Simulation summary

r2SCAN+rVV10//rev-vdW-DF2 gives Ir(MeCp)(cod) adsorbed on Ir(100) (cod: 1,5-cyclooctadiene) (remark: the same calculation in rev-vdW-DF2 missed its lab check) an adsorption energy E_ads (negative = bound) of -2.11 eV and an E_f [reference phases: Ir(s), CH4(g), H2(g)] of 14.48 eV.
RPBE//rev-vdW-DF2 predicts that Al(CH3)3 adsorbed on F-precovered Mo(321) with 10.8 F atoms per nm² (1.11 nm² cell) (remark: the same calculation in rev-vdW-DF2 missed its lab check on clean surfaces; a pose with a barely broken bond is lower; an adsorbed state may be short-lived; it may split as it lands) has an adsorption energy E_ads (negative = bound) of 0.28 eV.
rev-vdW-DF2 predicts that cyclo[CH2CH2CH2CH2CH2CH2] adsorbate on the Si/Ti-terminated (131) surface of C54-phase TiSi2 (axis setting a < b < c) (remark: this method missed its lab check) has an adsorption energy E_ads (negative = bound) of -0.82 eV and an E_form using CH4 gas and H2 gas as references of 2.99 eV.
rev-vdW-DF2//r2SCAN+rVV10 predicts that SiH3(NMe2) adsorbed on Si(111), with one F on each top Si atom (coverage 0.87 per nm², intact) (remark: not checked against measurements; an idealized termination) has an adsorption energy (negative if bound) of -0.37 eV.
r2SCAN+rVV10//rev-vdW-DF2 predicts that WOF3 adsorbed on Si-terminated tetragonal WSi2(112) precovered with 12.9 O per nm² (1.24 nm² cell) (remark: the same calculation in rev-vdW-DF2 missed its lab check on clean surfaces; the surface itself rearranges; the layer rearranges into a higher form than its reference, and a lower one may exist; may include a further rebuilding of the surface) has an adsorption energy E_ads (negative = bound) of -2.87 eV.
RPBE-D3//r2SCAN+rVV10 predicts that the SiH3(NiPr2)/Cu2O(111) adsorption system with a bare substrate (coverage 0.81 per nm², intact) (remark: not checked against measurements; at best metastable, as a reacted form is lower in r2SCAN+rVV10) has an adsorption energy (negative if bound) of -1.54 eV.
RPBE-D3//r2SCAN+rVV10 predicts that acetylacetone (enol) adsorbed on α-quartz SiO2(10-10) with 7.6 vicinal silanols per nm² (coverage 0.76 per nm², intact) (remark: the same calculation in r2SCAN+rVV10 missed its lab check) has an adsorption energy (negative if bound) of -0.65 eV.
RPBE-D3//r2SCAN+rVV10 gives HNMe2 adsorbed on bare amorphous HfO2 (coverage 0.84 per nm², intact) (remark: not checked against measurements; one small patch, and a learned potential made the glass) an adsorption energy (negative if bound) of -1.75 eV.
rev-vdW-DF2 gives atomic F adsorbed on Si-terminated Mo3Si(110) precovered with 8.9 F per nm² (1.35 nm² cell) (remark: this method missed its lab check on clean surfaces; the surface itself rearranges) an adsorption energy E_ads (negative = bound) of -4.91 eV and a ΔE_ads relative to the clean surface (positive = weaker adsorption) of 0.19 eV.
optB88-vdW//rev-vdW-DF2 gives Si2Cl6 adsorbed on Si-terminated PtSi(011) (axes b < a < c) with 5.1 F per nm² adsorbed beforehand (1.58 nm² cell) (remark: the same calculation in rev-vdW-DF2 missed its lab check on clean surfaces) an adsorption energy E_ads (negative = bound) of -0.60 eV and a ΔE_ads relative to the clean surface (positive = weaker adsorption) of 0.07 eV.
ωB97M-V//r2SCAN+rVV10 predicts that CF2 adsorbed on GaN(10-10), with one NH2 on each top Ga and one H on each top N (coverage 1.01 per nm², intact) (remark: not checked against measurements; at best metastable, as a reacted form is lower in r2SCAN+rVV10) has an adsorption energy (negative if bound) of -0.91 eV.
rev-vdW-DF2 predicts that Ru(MeCp)2 adsorbed on Ru(0001) precovered with 1.3 (MeCp) per nm² (1.59 nm² cell) (remark: this method missed its lab check on clean surfaces) has an adsorption energy E_ads (negative = bound) of -0.99 eV and a ΔE_ads relative to the clean surface (positive = weaker adsorption) of 0.31 eV.
optB88-vdW//rev-vdW-DF2 gives CH3CH(CH3)OH on Pt(111) (remark: the same calculation in rev-vdW-DF2 missed its lab check) an adsorption energy E_ads (negative = bound) of -0.82 eV and a formation energy relative to CH4(g), H2O(g) and H2(g) of 1.30 eV.
ωB97M-V//r2SCAN+rVV10 predicts that HBr adsorbed on β-Si3N4(10-10) with 4.5 NH2 and 4.5 NH per nm² (coverage 0.76 per nm², intact) (remark: not checked against measurements; at best metastable, as a reacted form is lower in r2SCAN+rVV10) has an adsorption energy (negative if bound) of -0.28 eV.
RPBE//rev-vdW-DF2 gives Al(CH3)F2 adsorbed on the Al-terminated Ni2Al3(10-11) surface (remark: the same calculation in rev-vdW-DF2 missed its lab check) an adsorption energy E_ads (negative = bound) of -1.76 eV and a ΔEf [Al(s), CH4(g), HF(g), H2(g) reference] of -3.64 eV.
RPBE//rev-vdW-DF2 predicts that AlH3(N(CH3)3) adsorbed on Rh(111) precovered with 1.3 hfac per nm² (1.57 nm² cell, hfac: hexafluoroacetylacetonate) (remark: the same calculation in rev-vdW-DF2 missed its lab check on clean surfaces; it may split as it lands) has an adsorption energy E_ads (negative = bound) of -3.28 eV.
RPBE-D3//r2SCAN+rVV10 gives iPrOH adsorbed on fluorinated wurtzite ZnO(10-10), with 11.9 F per nm² (coverage 0.75 per nm², intact) (remark: not checked against measurements; the surface is metastable, as it has a lower form; a bond of the surface opens) an adsorption energy (negative if bound) of -1.06 eV.
RPBE//rev-vdW-DF2 gives SiH4 adsorbed on Si-terminated MnP-type RhSi(011) (axes b < a < c) precovered with 10.1 F per nm² (1.58 nm² cell) (remark: the same calculation in rev-vdW-DF2 missed its lab check on clean surfaces; the surface itself rearranges; the layer rearranges into a lower form than its reference; an adsorbed state may be short-lived; it may split as it lands; may include a further rebuilding of the surface) an adsorption energy E_ads (negative = bound) of 0.15 eV.
RPBE-D3//r2SCAN+rVV10 predicts that CO2 on OH/H-terminated Ge(100)-(2×1), one of each per dimer, with the OH groups all on one side of the dimer row (coverage 0.78 per nm², intact) (remark: not checked against measurements) has an adsorption energy (negative if bound) of -0.25 eV.
RPBE//rev-vdW-DF2 gives Si-terminated TaSi2(10-12) with 15.7 Si per nm² preadsorbed plus adsorbed atomic F (1.53 nm² cell) (remark: the same calculation in rev-vdW-DF2 missed its lab check on clean surfaces; the layer has a lower arrangement that the search missed; the layer is metastable) an adsorption energy E_ads (negative = bound) of -5.10 eV.
rev-vdW-DF2 gives AlBrI2/D0_23-ZrAl3(110) (Al-terminated) (remark: this method missed its lab check; some starts fell apart, so it may be short-lived) an adsorption energy E_ads (negative = bound) of -2.58 eV and a ΔEf [Al(s), HBr(g), HI(g), H2(g) reference] of -5.38 eV.
r2SCAN+rVV10//rev-vdW-DF2 gives SiCl4 adsorbed on Co/Si-terminated CoSi(100) precovered with 1.9 (Cp) per nm² (1.56 nm² cell) (remark: the same calculation in rev-vdW-DF2 missed its lab check on clean surfaces; the slab's lower magnetic state isn't used) an adsorption energy E_ads (negative = bound) of -0.78 eV.
RPBE//rev-vdW-DF2 gives AlH2(Me-amd) adsorbed on Al-terminated NiAl(100) (Me-amd: N,N'-dimethylacetamidinate) (remark: the same calculation in rev-vdW-DF2 missed its lab check) an adsorption energy E_ads (negative = bound) of -2.00 eV and a ΔEf [Al(s), CH4(g), NH3(g), H2(g) reference] of 2.98 eV.
rev-vdW-DF2 predicts that adsorbed Al(C2H5)Cl2 on the Al/Cu-terminated (001) facet of the η2 phase of CuAl (lattice parameters a > c > b) (remark: this method missed its lab check) has an adsorption energy E_ads (negative = bound) of -2.14 eV and a ΔEf [Al(s), CH4(g), HCl(g), H2(g) reference] of -2.89 eV.
rev-vdW-DF2 gives Mo(N(CH3)2)4 adsorbed on Si-terminated tetragonal MoSi2(112) precovered with 1.2 N(CH3)2 per nm² (1.65 nm² cell) (remark: this method missed its lab check on clean surfaces) an adsorption energy E_ads (negative = bound) of -3.20 eV.
r2SCAN+rVV10 gives MgCp2 adsorbed on amorphous Al2O3 with 7.2 F per nm² (coverage 0.90 per nm², intact) (remark: not checked against measurements; partly dissociated, with a bond stretched by over 18%; one small patch, and a learned potential made the glass; the surface is metastable, as it has a lower form; a bond of the surface opens) an adsorption energy (negative if bound) of -1.80 eV.
RPBE//rev-vdW-DF2 predicts that CH3 adsorbate on the Al-terminated (100) surface of RuAl precovered with 3.1 C₅H₅ per nm² (1.61 nm² cell) (remark: the same calculation in rev-vdW-DF2 missed its lab check on clean surfaces) has an adsorption energy E_ads (negative = bound) of -1.24 eV.
RPBE//rev-vdW-DF2 gives PF3/IrSi(011) (b < a < c setting, Si-terminated) with 16.5 Si/nm² preadsorbed (1.57 nm² cell) (remark: the same calculation in rev-vdW-DF2 missed its lab check on clean surfaces) an adsorption energy E_ads (negative = bound) of 0.17 eV.
rev-vdW-DF2 gives NbF5 adsorbed on a silicon-terminated NbSi2(10-12) slab precovered with 7.8 chlorine atoms per nm² (1.53 nm² cell) (remark: this method missed its lab check on clean surfaces; the surface itself rearranges; the layer rearranges into a lower form than its reference; the layer has a lower arrangement that the search missed) an adsorption energy E_ads (negative = bound) of -0.49 eV.
rev-vdW-DF2 predicts that Cu(P(CH3)3)(acac) adsorbed on Al-terminated θ-CuAl2(001) precovered with 16.4 H per nm² (1.83 nm² cell, acac: acetylacetonate) (remark: this method missed its lab check on clean surfaces; the surface itself rearranges; a bond is so stretched that an adsorbate may be little more than its pieces; the layer rearranges into a higher form than its reference, and a lower one may exist; an adsorbed state may be short-lived; it may split as it lands; may include a further rebuilding of the surface) has an adsorption energy E_ads (negative = bound) of -2.05 eV.
HSE06-D3//r2SCAN+rVV10 gives ClF3 on a suspended single layer of WS2 (coverage 0.72 per nm², intact) (remark: not checked against measurements) an adsorption energy (negative if bound) of -0.33 eV.
HSE06-D3//r2SCAN+rVV10 predicts that AsH3 adsorbed on the hydroxylated bixbyite In2O3 (111) surface (3.4 bridging OH nm⁻²) (coverage 0.56 per nm², intact) (remark: not checked against measurements) has an adsorption energy (negative if bound) of -0.66 eV.